According to SevenNet-0 (machine-learned potential), orthorhombic MnFePtNi5 (space group Pmmm, orthorhombic) has a G_H of 59.28 GPa and a polycrystalline Young's modulus (Hill) of 158.3 GPa.
According to MS2, TiHfCN (space group P4/mmm) (+2% biaxial strain in the (001) plane) has a D(E) averaged from about 0.2 eV below to about 0.2 eV above E_F of 0.277 states/eV per atom, a Fermi velocity averaged over the Fermi surface of 7.090 10⁵ m/s, a ΔE vs. the undeformed cell of 17.01 meV atom⁻¹ and a mean in-plane stress σ_∥ (positive = tensile) of 12.23 GPa.